Q: What does HSE06 ΔSCF give for an O atom (bonded to 2 Zn at 1.87 to 1.92 Å and 1 In at 2.03 Å; 2.5 Å from the defect's centre; 0.4 Å into the amorphous InGaZnO4 from the interface) at an O vacancy (charge +2; 2.4 Å into the amorphous InGaZnO4 from the interface) in a stack of bilayer of a-HfO2 on top of a-InGaZnO4 (remark: atoms' shifts narrowly missed their lab check; one small model of the interface; includes a wider rearrangement of the stack; atoms move off their sites)?
A: The O 1s chemical shift relative to the same atom in the absence of the defect is 0.78 eV.

Q: What does r²SCAN on HSE06 geometries give for oxygen substituting for nitrogen neighboring germanium substituting for aluminum in wurtzite aluminium nitride (space group #186) (charge +1, spin 1/2, about Cs symmetry, nucleus: Al with 4 N at 1.87 to 1.90 Å, 6.31 Å from the atom with the most spin, mean of 2 alike) (remark: this charge is never the stable one; rough, as it's sensitive to the k-mesh; the isotropic part lacks core polarization)?
A: The ²⁷Al Fermi contact coupling A_iso is 6.88 MHz and the ²⁷Al anisotropic hyperfine constant b (A∥ = a + 2b) is -0.16 MHz.

Task: estimate the rev-vdW-DF2//r²SCAN+rVV10 result for the reaction O-H* + O-W(NtBu)2(NMe2)* → (O)2W(NtBu)2* + HNMe2 (later ligand exchange; following O-H* + W(NtBu)2(NMe2)2 → O-W(NtBu)2(NMe2)* + HNMe2; the grafted W is bonded to one O and two OH of the surface) on hydroxylated α-Al2O3(0001), with 15.3 bridging OH per nm² (1.37 nm² cell) (remark: r2SCAN+rVV10 missed its lab check on barriers; other bonds change too; the path ends above the lowest product, and the step's own rise may be far lower).
Answer: effective barrier with desorption included (largest climb from any state to a later one along the reaction path) 1.65 eV

Q: What does transition-state theory with Eckart tunneling on r²SCAN-D4//ωB97X-D3(BJ) give for the exchange reaction HfH(CH3O)3(g) + AlH3(g) → HfH2(CH3O)2(g) + AlH2(CH3O)(g) (remark: not checked against measurements; in ωB97M-V at 300 °C it's limited by the products' separation, so only an upper bound; overstated, as the saddle lies below the reactants; the pair may be trapped as a complex)?
A: The log10 rate constant (cm3 molecule-1 s-1, 100 °C, high-P limit) is -14.3, the log10 rate constant (cm3 molecule-1 s-1, 200 °C, high-P limit) is -12.7, the log10 rate constant (cm3 molecule-1 s-1, 300 °C, high-P limit) is -11.7 and the log10 rate constant (cm3 molecule-1 s-1, 400 °C, high-P limit) is -10.9.

Q: What does HSE06 + one-dimensional multiphonon theory give for tin at a substitutional site neighboring nitrogen at a substitutional site in diamond cubic elemental silicon (space group #227) (total magnetic moment 0 μB for q = +1 and 1 μB for q = 0) (remark: such values missed their lab check badly, and real capture can be far faster)?
A: The hole-capture cross section of the 0 charge state at 300 K, direct multiphonon process is 7.4e-17 cm², the hole-capture cross section of the 0 charge state at 150 K, direct multiphonon process is 1.1e-17 cm², the hole-capture cross section of the 0 charge state at 450 K, direct multiphonon process is 1.9e-16 cm², the hole trapping coefficient at 300 K via direct multiphonon emission, trap charge state 0 prior to capture is 1.2e-09 cm³/s and the thermal activation energy of σp near 300 K, hole capture by the defect in charge state 0 is 0.07 eV.

Q: What does LAK on r²SCAN geometries give for a Ga atom (bonded to 4 O; 3.88 Å from the defect) at an O vacancy holding one H (charge -1; as H on metal; the missing O was bonded to 1 In and 2 Ga; nearest metals In at 1.7 Å, Ga at 1.9 Å, Ga at 1.9 Å, Ga at 3.2 Å and Ga at 3.6 Å) in In-Ga-Zn oxide (amorphous, 1:4:1 metal atomic ratio) (remark: such values missed their lab check; a learned potential made the glass; metals trap two of the electrons, and in HSE06 such forms are almost never as stable as charge +1)?
A: The ⁷¹Ga quadrupole coupling constant (C_Q) is -21.9 MHz.

Task: estimate the r²SCAN with half a core hole result for an O atom (of a hydroxyl; neighbours Zn at 2.06 Å (which has 4 O), In at 2.23 Å (6 O), In at 2.31 Å (6 O); H at 0.980 Å; 0.98 Å from the defect) at interstitial H (charge +1; as a hydroxyl; nearest metals In at 2.6 Å, Zn at 2.6 Å, In at 2.7 Å, In at 3.1 Å and In at 3.2 Å) in amorphous In-Zn oxide (In:Zn = 2:1) (1 eV broadening, energy scale calibrated to ZnO's measured peak) (remark: not checked against measurements; a learned potential made the glass; includes a lasting rearrangement of the glass).
Answer: O K-edge XAS cross section at the maximum of the sole peak 1.16 Mb

Task: estimate the ωB97M-V//r²SCAN+rVV10 result for the etch step HCl(g) → Cl (on 1 Hf) + H (on 1 O), with the surface's Hf-F and Hf-F formed, and O-Hf and Hf-F parted (HCl splitting its H-Cl bond, starting over Hf and O) on fluorinated monoclinic HfO2(-111), with 18.3 F per nm² (1.31 nm² cell) (remark: not checked against measurements; the surface is metastable, as it has a lower form).
Answer: adsorption energy before reaction (negative if bound) -0.36 eV and reaction energy from the separated reactants to the product 0.57 eV

Task: estimate the LAK on r²SCAN geometries result for an In atom (with a share of the trapped electrons; neighbours O at 2.03, 2.18 and 2.26 Å; nearest metal In at 2.77 Å; 2.91 Å from the defect) at interstitial H (charge -1; as a hydroxyl; nearest metals In at 2.7 Å, In at 2.8 Å, In at 2.9 Å, In at 3.2 Å and In at 3.7 Å) in amorphous In2O3 (remark: such values missed their lab check, which had only other elements; a learned potential made the glass; metals trap two of the electrons, and in HSE06 such forms are almost never as stable as charge +1).
Answer: C_Q (e²qQ/h) of ¹¹⁵In -409 MHz and asymmetry ηQ of the quadrupole coupling tensor 0.65

Q: What does PBEsol on r²SCAN geometries give for vacancy-assisted lanthanum migration in intermetallic Ru2Al3 (space group #139) (substitutional on the Ru site, paired with V_Ru) (remark: not checked against measurements; activation energies built on it missed their lab check)?
A: The barrier to migration parallel to the (001) plane is 3.96 eV, the upper bound on the barrier to 3D long-range migration, Em is 8.19 eV and the energy of the highest solute–vacancy exchange transition state above the lowest-energy solute–vacancy pair is 3.96 eV.

Task: estimate the r²SCAN+rVV10 result for the reaction Si-O + CH3OH → Si-OCH3 + H-O of one molecule with one Si-O bond in amorphous SiO2 with one OH group to six Si (modelled as Si36O75H6) (at one 1.61 Å bond picked as typical, with the attacked Si bonded to 4 O, and the leaving O to 2 Si at an angle of 156° to the bond, at the transition state) (remark: the glass is a bond-switching model).
Answer: Bader effective charge of the Si being attacked 3.26 e, QTAIM charge of the leaving O atom -1.53 e, net atomic charge of the molecule's O from Bader analysis -1.33 e and Bader charge of the transferred hydrogen 0.64 e

Q: What does r²SCAN+rVV10 give for a free-standing (100) film of 8 cation layers cut from tetragonal (P42/nmc) ZrO2 (indexed on a 3.6 × 3.6 × 5.2 Å cell, 2×1 cell, bare) (remark: not checked against measurements; it may have no barrier to the lower form; only metastable)?
A: The interlayer spacing between cation layers 7 and 8 (numbered from the surface with the higher vacuum level) is 1.506 Å.